First-principles data

Formula  Case  Method  Remark  Segregation energy from a substitutional site in bulk Ru (negative if bound) [eV]
Ge solute at the (21-31) twin boundary in hexagonal close-packed Ru  Ru substitutional site, 1.7 Å off the boundary plane, 1 solute/0.93 nm²  r²SCAN  this method missed its lab check  -0.73